Calculated properties

W2TiSiC4 [P3m1] | LDA (remark: doubtful: it includes the strain energy of another functional's geometry) | energy of formation: 0.22 eV/atom